{"formula": "HgSe", "sg": "Cmc21", "xc": "PBEsol", "highest zone-centre vibration of the computed cell [cm⁻¹]": 175.5}
{"formula": "CaLaCu₄", "sg": "Imm2, no. 44", "xc": "r2SCAN", "volume [Å³ per atom]": 19.1}
{"formula": "GaAl₄N₂P₃", "sg": "I4̄m2, no. 119", "xc": "AM05", "volume [Å³ per atom]": 15.7}
{"formula": "La₃LuCo₄Si₄", "sg": "I4mm, no. 107", "xc": "r2SCAN", "volume [Å³ per atom]": 19.6}
{"formula": "Ga₃AlPBi₃", "sg": "Pmm2, no. 25", "xc": "r2SCAN", "density [g/cm³]": 6.460, "mean distance to the nearest neighbour [Å]": 2.624, "lattice constant a [Å]": 4.315, "lattice constant b [Å]": 4.335, "lattice constant c [Å]": 12.29, "mean distance from the Bi site to its 4 nearest neighbours [Å]": 2.712}
{"formula": "TiZr₂V", "sg": "F4̄3m, no. 216", "xc": "LDA", "remark": "doubtful", "Drude plasma energy (mean over directions) [eV]": 5.088, "resistivity times mean free path, ρλ (mean over directions) [10⁻¹⁶ Ω m²]": 6.220}
{"formula": "KS", "sg": "P6̄m2, no. 187", "xc": "r2SCAN", "remark": "doubtful: two programs disagree under PBEsol", "lattice thermal conductivity along the c axis at 300 K [W/(m K)]": 1.005}
{"formula": "CaPdGa₂Sn", "sg": "I4mm, no. 107", "xc": "LDA", "formation energy [eV per atom]": -0.61}
{"formula": "Co₂B", "sg": "I4/mcm, no. 140", "case": "biaxially strained by -0.8% in the (001) plane", "xc": "PBEsol", "lowest optical phonon at the zone centre (negative if imaginary) [cm⁻¹]": 160.1}
{"formula": "CrB-type YGe", "case": "biaxially strained by -0.8% in the (001) plane", "xc": "PBEsol", "density of states within about 0.2 eV of the Fermi level [states/eV per atom]": 0.503, "mean Fermi velocity [10⁵ m/s]": 4.560, "energy relative to the unstrained cell [meV/atom]": 1.658, "mean in-plane stress, positive in tension [GPa]": -1.516}
{"formula": "Cd4Pt2InAl", "sg": "P-6m2", "case": "on the lattice of Mg4Pt2InAl", "xc": "SG4", "density of states within about 0.2 eV of the Fermi level [states/eV per atom]": 0.235}
{"formula": "YZr₃Al₈", "sg": "P3m1, no. 156", "xc": "PBEsol", "lowest optical phonon at the zone centre (negative if imaginary) [cm⁻¹]": 126.0, "resistivity from phonons at 300 K (in the basal plane) [μΩ cm]": 33.40, "resistivity from phonons at 300 K (along c) [μΩ cm]": 35.70, "electron-phonon coupling constant λ": 0.162, "electrons' mean free path at 300 K [nm]": 8.643}
{"formula": "Ti₃Co", "sg": "Immm, no. 71", "xc": "WC", "volume [Å³ per atom]": 14.5}
{"formula": "Sr3Al2As4", "sg": "C2/c", "case": "+1.5% biaxial strain in the (100) plane", "xc": "LDA", "computed smallest direct gap [eV]": 1.100}
{"formula": "CuSiO₃", "sg": "Pmma, no. 51", "xc": "LDA", "remark": "not the ground state; doubtful: the run may have ended in a false, metastable or unconverged electronic or spin state", "magnetic moment [μB per atom]": 0.00}
{"formula": "GaB3N4", "sg": "Pm", "xc": "PBEsol", "lowest optical phonon at the zone centre (negative if imaginary) [cm⁻¹]": 199.1}
{"formula": "W₃Se₄Te₂", "sg": "P3̄m1, no. 164", "xc": "r²SCAN+rVV10", "remark": "without LO-TO splitting", "highest zone-center phonon [cm⁻¹]": 269}
{"formula": "Ti₃TaIn₂C₂", "sg": "P3m1, no. 156", "xc": "r2SCAN", "density of states within about 0.2 eV of the Fermi level [states/eV per atom]": 0.364}
{"formula": "Cu₃TaSe₃Te", "sg": "R3m, no. 160", "xc": "r²SCAN+D3(BJ)", "electron effective mass [electron masses]": 1.03}
{"formula": "LaAuCdGe2", "sg": "I-4m2", "xc": "PBEsol+SOC", "density of states within about 0.2 eV of the Fermi level [states/eV per atom]": 0.497}
{"formula": "Al₂CO", "sg": "P4̄m2, no. 115", "xc": "PBEsol on HSE06 bands with spin–orbit coupling", "electron mobility at 300 K (mean over directions) [cm²/(V s)]": 518.4, "electron mobility at 300 K (in the basal plane) [cm²/(V s)]": 318.4, "electron mobility at 300 K (along c) [cm²/(V s)]": 918.4, "hole mobility at 300 K (mean over directions) [cm²/(V s)]": 61.61, "hole mobility at 300 K (in the basal plane) [cm²/(V s)]": 86.82}
{"formula": "Zr₂SiSb₃", "sg": "P4̄m2, no. 115", "xc": "SevenNet-l3i5 (machine-learned potential)", "bulk modulus [GPa]": 91}
{"formula": "Hf₂Mo", "sg": "Cmcm, no. 63", "xc": "HSE06", "elastic Debye temperature [K]": 252.8}
{"formula": "AgTlSe2", "sg": "R-3m", "xc": "r2SCAN", "lowest optical phonon at the zone centre (negative if imaginary) [cm⁻¹]": 39.02}